- gas-phase reaction Al(OH)Cl2 + H2O → Al(OH)2Cl + HCl: ωB97X-D3(BJ) d(Al-Cl) for the reacting bond of reactant 1 2.07 Å, Mayer bond index for the Al-Cl bond that reacts in the first reactant 1.25, net charge on the Al atom in reactant 1 by Hirshfeld partitioning 0.61 e, length of the hydrogen–oxygen bond that reacts in the second reactant 0.96 Å, Mayer bond order of the second reactant's reacting hydrogen–oxygen bond 1.00
- MoO(CH<sub>3</sub>)<sub>3</sub>Cl + Al(CH<sub>3</sub>)<sub>3</sub> → MoO(CH<sub>3</sub>)<sub>4</sub> + Al(CH<sub>3</sub>)<sub>2</sub>Cl TS (ligand exchange, gas phase), singlet PES: ωB97X-D3(BJ) r(Al–Cl) for the bond being formed 2.43 Å, Mayer's bond order for the nascent aluminum-chlorine bond 0.36
- product complex for the gas-phase ligand-exchange reaction RuHCl(CO)<sub>3</sub> + AlH<sub>3</sub> → RuH<sub>2</sub>(CO)<sub>3</sub> + AlH<sub>2</sub>Cl, calculated as a singlet: ωB97X-D3(BJ) Al–Cl distance (bond formed in the reaction) 2.11 Å, Al-Cl Mayer bond order (bond formed by the reaction) 1.14
- reactant-side complex (gas-phase ligand exchange, MoH<sub>2</sub>(O)Cl<sub>2</sub> + AlH<sub>3</sub> → MoH<sub>3</sub>(O)Cl + AlH<sub>2</sub>Cl), calculated as a singlet: ωB97X-D3(BJ) Al–Cl distance (bond formed in the reaction) 4.14 Å, Al-Cl Mayer bond order (bond formed by the reaction) 0.00
- the transition state of the gas-phase ligand exchange Mo(CH3)3Cl2 + Al(CH3)3 → Mo(CH3)4Cl + Al(CH3)2Cl, doublet path: ωB97X-D3(BJ) r(Al–Cl) for the bond being formed 2.42 Å, Mayer's bond order for the nascent aluminum-chlorine bond 0.39
- reactant complex of the gas-phase ligand exchange Al(CH3)2Cl + Al(N(CH3)2)3 → Al(N(CH3)2)(CH3)2 + Al(N(CH3)2)2Cl, calculated as a singlet: ωB97X-D3(BJ) Al–Cl distance (bond formed in the reaction) 4.31 Å, Al-Cl Mayer bond order (bond formed by the reaction) 0.00